First-principles data

Sr2Al2O5 (C2/m) by r2SCAN (remark: doubtful) => orientationally averaged effective hole mass (harmonic average) 2.172 m0
Zr3Pt2RuZn3 (P-62m) by PET-OMAD-S (machine-learned potential) => C44 75.56 GPa, Hill-averaged Poisson ratio 0.338, longitudinal acoustic velocity (polycrystalline average) 4.596 km/s, transverse sound velocity vt of the polycrystalline aggregate 2.272 km/s, Debye temperature (elastic) 297.6 K